DFT results

r²SCAN+rVV10 run on tetragonal TiSi₉C₁₀ [P4̄m2] finished: volumetric mass density = 3.30 g/cm3, energy above the lowest-energy combination of other phases = 112 meV/atom, cohesive energy of the solid = 6.55 eV atom⁻¹